DFT results

InAg$_2$NaCl$_6$ (R3, #146), (0001) in-plane biaxial strain of -3% / HISS / calculated lowest direct band-gap energy E$_{dir}$ 3.974 eV
AlGaLa (C2/m, #12) / MACE-MPA-0 (machine-learned potential) / B$_0$ 58 GPa